Simulation summary

HSE06 on r2SCAN geometries gives an In atom (neighbours O at 2.02, 2.05, 2.12 and 2.15 Å; nearest metal Zn at 3.14 Å; 3.97 Å from the defect) at an O vacancy holding one H (charge 0; as H on metal; the missing O was bonded to 2 Ga and 1 Zn; nearest metals Ga at 1.9 Å, Zn at 2.5 Å, Ga at 2.7 Å, Zn at 3.1 Å and Zn at 3.2 Å) in a-In–Ga–Zn–O with cation ratio In:Ga:Zn = 1:1:2 (remark: a learned potential made the glass; this form is never the stable one in HSE06) an atomic s spin population ρs in the PAW sphere of 0.002 electrons, an α minus β p-electron population in the atom's PAW sphere of 0.001 electrons and a local d spin magnetization in the PAW sphere of 0.000 electrons.
LAK on r2SCAN geometries predicts that a Zn atom (neighbours O at 1.88, 1.90 and 2.01 Å; nearest metal Zn at 2.91 Å; 1.97 Å from the defect) at an O vacancy (charge +1; the missing O was bonded to 1 Ga and 2 Zn; nearest metals Ga at 1.8 Å, Zn at 1.9 Å, Zn at 2.0 Å, Zn at 3.2 Å and Ga at 3.2 Å) in amorphous Ga-Zn oxide (Ga:Zn = 1:5) (remark: a learned potential made the glass; this form is never the stable one in HSE06) has an atomic s spin population ρs in the PAW sphere of 0.009 electrons, an α minus β p-electron population in the atom's PAW sphere of 0.025 electrons and a local d spin magnetization in the PAW sphere of 0.015 electrons.
HSE06 on r2SCAN geometries predicts that a Ga atom (neighbours O at 1.79, 1.86, 1.88 and 1.88 Å; nearest metal Zn at 2.83 Å; 2.54 Å from the defect) at interstitial H (charge 0; as H on metal; nearest metals Ga at 1.8 Å, Ga at 2.5 Å, Zn at 2.7 Å, Zn at 3.1 Å and Zn at 3.3 Å) in amorphous In-Ga-Zn oxide (In:Ga:Zn = 1:3:6) (remark: a learned potential made the glass; this form is never the stable one in HSE06) has an atomic s spin population ρs in the PAW sphere of -0.002 electrons, an α minus β p-electron population in the atom's PAW sphere of -0.003 electrons and a local d spin magnetization in the PAW sphere of 0.001 electrons.
LAK on r2SCAN geometries gives an O atom (neighbours Zn at 1.90 Å (which has 3 O), Zn at 1.97 Å (4 O), Zn at 2.01 Å (4 O), Zn at 2.04 Å (3 O); 2.48 Å from the defect) at an O vacancy (charge +1; the missing O was bonded to 4 Zn; nearest metals Zn at 1.7 Å, Zn at 1.7 Å, Zn at 2.2 Å, Zn at 3.2 Å and Zn at 3.3 Å) in amorphous Ga-Zn oxide (Ga:Zn = 1:2) (remark: a learned potential made the glass; the structure isn't a minimum in HSE06; this form is never the stable one in HSE06) an atomic s spin population ρs in the PAW sphere of 0.004 electrons and an α minus β p-electron population in the atom's PAW sphere of 0.054 electrons.